Compound  Space group  Case  Functional  Remark  Substitution energy E_sub [eV]
Sc4Ga3Ge  Pmm2  Sn dopant on a Ga site (site 1 of 3), 1 of 12 replaced  r²SCAN  -  0.09
RbKAlF5  Pmmm  Tl dopant on a K site, 1 of 4 replaced  HSE  doubtful: it includes the strain energy of another functional's geometry  2.40
Sn2S3Te  P3m1  Bi dopant on a Te site, 1 of 4 replaced  LDA  -  0.04
ScRuGa5  P4/mmm  Lu substituting for Sc, 1 in 4  r2SCAN+SOC  -  -0.01
ZrPdSi  Pnma  Sc dopant on a Zr site, 1 of 8 replaced  PET-OMat-S (machine-learned potential)  -  0.06
W4Ag  I4/m  Au dopant on an Ag site, 1 of 5 replaced  LDA  doubtful: it includes the strain energy of another functional's geometry  -0.65
Ti3Cu  Pm-3m  W dopant on a Ti site, 1 of 24 replaced  AM05  doubtful: it includes the strain energy of another functional's geometry  0.13
RbC2O2  P-1  Si dopant on a C site, 1 of 12 replaced  PET-OMat-S+D3(BJ) (machine-learned potential)  -  0.51
Ru2ZnO6  P4_2/mnm  Ir dopant on a Ru site, 1 of 8 replaced  LDA  doubtful: it includes the strain energy of another functional's geometry  0.65
TaWMoP3  R3  Ti dopant on a Ta site, 1 of 4 replaced  GAM  -  -0.41
pentatantalum trisilicide  Fmmm  Cr dopant on a Si site (9-fold site), 1 of 12 replaced  HSE  -  4.08
Y2PtSi3  P6/mmm  Ni dopant on a Pt site, 1 of 4 replaced  HSE  doubtful: it includes the strain energy of another functional's geometry  1.26